zinc-blende CdS (space group #216), -1% isotropic strain within the (111) plane; PBEsol on HSE06 bands + SOC; electron mobility at 300 K (mean over directions) 387.0 cm²/(V s); electron mobility at 300 K (in the strained plane, on average) 380.7 cm²/(V s); electron mobility at 300 K (normal to the strained plane) 399.5 cm²/(V s); hole mobility at 300 K (mean over directions) 33.16 cm²/(V s); hole mobility at 300 K (in the strained plane, on average) 39.42 cm²/(V s); hole mobility at 300 K (normal to the strained plane) 20.65 cm²/(V s) [experiment: unstrained CdS (P63mc): hole mobility 0.005 m²/(V s) (300 K, pure); unstrained CdS (sphalerite, F-43m): electron mobility 20 cm²/(V s)]
Na2Te (space group Fm-3m), +1.6% uniaxial strain along [110]; PBEsol on HSE06 bands + SOC; electron mobility at 300 K (mean over directions) 124.3 cm²/(V s); electron mobility at 300 K (along the stress) 123.3 cm²/(V s); electron mobility at 300 K (across the stress, on average) 124.8 cm²/(V s)